Calculated properties

crystal & system & method & remark & Ru 3d5/2 binding energy (referenced to the Fermi level, calibrated to one measured line) [eV] & ruthenium 3d5/2 core-electron binding energy shift (ΔCEBE) from the same level in the substrate [eV] & Ru 3d5/2 CLS in the initial-state approximation, relative to the substrate peak [eV] & final-state (screening) contribution to the Ru 3d5/2 binding energy shift from the substrate line [eV] \\
\hline
Ru(0001)-p(2×2)-O (θ = 1/4, hcp sites) & surface Ru atom (bonded to 9 Ru, and to O of the adsorbate; 1.2 Å below the adsorbate-free surface's top heavy atom) beside reacted SOCl2 (split into OS (on Ru) and 2 × Cl (on Ru)), θ = 0.99 nm⁻² & r2SCAN ΔSCF on r2SCAN+rVV10 geometries & other products may be lower & 279.77 & -0.23 & -0.17 & -0.06 \\